Computed values

Within r²SCAN, the (110) surface of BaCuF4 (Cmc21) (ending in F over Ba) is found to have an outward relaxation of surface F atoms relative to the slab center of -0.49 angstrom. The (011) face of barium thulium copper oxide (Ba2TmCu3O7) (Pmmm) (top layer Ba, then Cu) was studied in r²SCAN, where its vacuum work function equals 2.85 eV. A Ge monovacancy (V_Ge) in pyrochlore Y2Ge2O7 was studied in r²SCAN with HSE06 band edges, where its E(3−/4−) - E_VBM equals 2.67 eV and its E_CBM - E(3−/4−) equals 2.52 eV. The (100) face of copper nickel fluoride (CuNiF4) (P21/c) (top layer F, then Ni, from the bulk band edges) was studied in HSE06, where its electron affinity (EA) equals 4.39 eV. Nd on Sr's site in SrIn2Se4 (Fddd) (site 8a at 0.12 0.12 0.12) was studied in r²SCAN+rVV10 with HSE06 band edges (remark: further charges may be stable), where its N_unpaired (excluding 4f, q = +1) equals 0.00 and its N_unpaired (excluding 4f, q = 0) equals 1. Within r²SCAN with HSE06 band edges, a Fe-on-Sb substitution (Fe_Sb) in CdSbS2Cl (Pnma) (remark: further charges may be stable) is found to have a zero-phonon transition energy for hole capture by the q = -1 defect of 1.27 eV, a reorganisation energy λ for hole capture by a centre of charge -1 of 0.36 eV, a mean phonon energy ħω for hole capture at q = -1 of 28 meV, a lower-bound estimate of the Huang–Rhys parameter S for hole trapping in charge state -1 of 12.8, a classical nonradiative hole-trapping barrier (defect charge -1 before capture) of 0.57 eV and a PL band maximum ħω_max for radiative capture of a VBM hole in charge state -1 of 0.91 eV. The (001) surface of BaNi2S4 (P21/m) (ending in S over 2 S and, on the other side, ending in BaS over BaS) was studied in r²SCAN, where its mean specific surface energy equals 0.54 J m⁻², its onset of empty surface states below the bulk CB edge equals 0.33 eV and its average of the principal surface stresses (mean of both faces, tension positive) equals 1.3 N/m. Mn2PtS6 (C2/m) was studied in HSE06, where its calculated bandgap in the monolayer limit equals 1.35 eV.